| formula | method | remark | E<sub>act</sub> vs. separately adsorbed reactants [eV] |
|---|---|---|---|
| the reaction Mo(OH)Cl4* + H* → MoCl4* + H2O* on Mo/Si-terminated tetragonal MoSi2(110) | optB88-vdW//rev-vdW-DF2 | the same calculation in rev-vdW-DF2 missed its lab check; the saddle is only one stage's, and another may be higher; DFT didn't follow the whole path | 1.21 |
| *HfF<sub>2</sub> + *H → *HfF + *HF on the mixed Hf/N-terminated HfN(100) surface | rev-vdW-DF2 | this method missed its lab check; freeing the products takes more than this barrier; the path's real top is probably higher; only an estimate, as no saddle converged; a reactant or product has no intact minimum | 3.10 |